Simulation summary

Task: estimate the r²SCAN with HSE06 band edges result for a film of AuBa on HfSiO<sub>4</sub> (remark: a learned potential made the glass; doubtful).
Answer: hole Schottky barrier 5.24 eV

Q: What does r²SCAN+rVV10 with HSE06 band edges give for Fm-3m NaCl(100) on I-43m Ca4Al6O13(100)?
A: The valence band lineup (NaCl measured from Ca<sub>4</sub>Al<sub>6</sub>O<sub>13</sub>) is -0.304 eV and the conduction band lineup (NaCl measured from Ca<sub>4</sub>Al<sub>6</sub>O<sub>13</sub>) is 0.785 eV.

Q: What does r²SCAN with hybrid band edges give for the GaN–Si<sub>0.7</sub>Y<sub>0.3</sub>O<sub>1.85</sub> interface (remark: a learned potential made the glass)?
A: The valence band lineup (GaN measured from Si<sub>0.7</sub>Y<sub>0.3</sub>O<sub>1.85</sub>) is 1.41 eV.

Q: What does r²SCAN+rVV10 with HSE06 band edges give for Pn-3m Cu2O(111) on P-3m1 Ba5Nb4O15(0001)?
A: The valence band lineup (Cu<sub>2</sub>O measured from Ba<sub>5</sub>Nb<sub>4</sub>O<sub>15</sub>) is 2.59 eV and the conduction band lineup (Cu<sub>2</sub>O measured from Ba<sub>5</sub>Nb<sub>4</sub>O<sub>15</sub>) is 0.436 eV.

Task: estimate the r²SCAN+rVV10 with HSE06 band edges result for WSe<sub>2</sub>(0001) on CdZnTe<sub>2</sub>(100) [zincblende (110)].
Answer: valence band lineup (WSe<sub>2</sub> measured from CdZnTe<sub>2</sub>) 0.178 eV and conduction band lineup (WSe<sub>2</sub> measured from CdZnTe<sub>2</sub>) 0.0643 eV

Task: estimate the r²SCAN+rVV10 result for TaO<sub>2</sub>(100) deposited on IrF<sub>3</sub>(0001) (remark: this method failed a lab check: work of separation).
Answer: interfacial work of separation 2.74 J/m2

Q: What does r²SCAN+rVV10 with HSE06 band edges give for NaI(100) on PbSe(100)?
A: The valence band lineup (NaI measured from PbSe) is -1.83 eV and the conduction band lineup (NaI measured from PbSe) is 2.33 eV.

Q: What does r²SCAN+rVV10 with HSE06 band edges give for BiOI(001) on ZrSe<sub>3</sub>(001)?
A: The valence band lineup (BiOI measured from ZrSe<sub>3</sub>) is -1.06 eV and the conduction band lineup (BiOI measured from ZrSe<sub>3</sub>) is 0.00869 eV.

Task: estimate the r²SCAN+rVV10 result for Fm-3m NiSi2(111) on F-43m BAs(111)B, fit 2 (remark: this method failed a lab check: work of separation).
Answer: interfacial work of separation 1.85 J/m2

Q: What does r²SCAN+rVV10 give for Au(100) deposited on ZrAl<sub>3</sub>(001)?
A: The interfacial work of separation is 3.53 J/m2, the d<sub>min</sub> (film–substrate) is 2.65 Å and the contact potential difference is 0.889 eV.

Task: estimate the r²SCAN+rVV10 result for CaF<sub>2</sub>(111) deposited on SiO<sub>2</sub>(101) (I-42d), fit 2.
Answer: d<sub>min</sub> (film–substrate) 1.60 Å

Q: What does r²SCAN+rVV10 give for P4/mmm FePt(100) on R-3c LaAlO3(10-14)?
A: The d<sub>min</sub> (film–substrate) is 2.01 Å and the interfacial dipole shift is 0.156 eV.